First-principles data

Crystal, Space group, Method, Difference between the lowest direct and fundamental band gaps (E_dir − E_g) in DD-r2SCANH [eV]
hexagonal Ga2S3, P6_1, DD-r2SCANH with spin-orbit coupling, 0.00
pyrite-type MgSe2, Pa-3, DD-r2SCANH with spin-orbit coupling, 0.15
TiZrCs4As4, I222, DD-r2SCANH with spin-orbit coupling, 0.00
defect stannite In2CdTe4, -, DD-r2SCANH with spin-orbit coupling, 0.00
As2O5, P41212, DD-r2SCANH with spin-orbit coupling, 0.00
Os2SbP7, P1, DD-r2SCANH with spin-orbit coupling, 0.28
Cu5LiP2S8, Pm, DD-r2SCANH with spin-orbit coupling, 0.14
Zr8ON10, R-3m, DD-r2SCANH with spin-orbit coupling, 0.02
Ba2TiPoO6, Fm-3m, DD-r2SCANH with spin-orbit coupling, 0.00
Ga4BaO7, P6_3/m, DD-r2SCANH with spin-orbit coupling, 0.05
KBaBiWO6, P21/m, DD-r2SCANH with spin-orbit coupling, 0.02
wurtzite AlP, -, DD-r2SCANH, 0.63
ZnK2Se2, Ibam, DD-r2SCANH with spin-orbit coupling, 0.00
Ba9Hg2Se9, I4/mmm, DD-r2SCANH with spin-orbit coupling, 0.86
Ga2ZnCu3Si5AsP12, P1, DD-r2SCANH with spin-orbit coupling, 0.02
AlCuSi2N4, I-4, DD-r2SCANH with spin-orbit coupling, 0.60
Sr2Si3O8, P21/c, DD-r2SCANH with spin-orbit coupling, 0.00
C2O7S, P2_1, DD-r2SCANH, 0.20
AlZn2PN4, I-4, DD-r2SCANH with spin-orbit coupling, 0.56
AgKCO3, Ibca, DD-r2SCANH with spin-orbit coupling, 0.02
XeF8Te, R-3, DD-r2SCANH with spin-orbit coupling, 0.08
Nb3KO8, P2_1/m, DD-r2SCANH with spin-orbit coupling, 0.32
CuAl2PN4, I-42m, DD-r2SCANH with spin-orbit coupling, 1.04
SnGa2HgP4, I-4, DD-r2SCANH with spin-orbit coupling, 0.00
BiMgZnO6As, P2_1/m, DD-r2SCANH with spin-orbit coupling, 0.11
phenacite-type MoLi2O4, -, DD-r2SCANH with spin-orbit coupling, 0.05
CdS, P6_3/mmc, DD-r2SCANH with spin-orbit coupling, 0.00
ThBi2O4I2, I4/mmm, DD-r2SCANH with spin-orbit coupling, 0.13
AgAuSc2O4, P2/m, DD-r2SCANH with spin-orbit coupling, 0.03
ullmannite-type IrBiSe, -, DD-r2SCANH with spin-orbit coupling, 0.44
AlGaTe2, R3m, DD-r2SCANH with spin-orbit coupling, 0.68
MgSnI4, P2/m, DD-r2SCANH with spin-orbit coupling, 0.26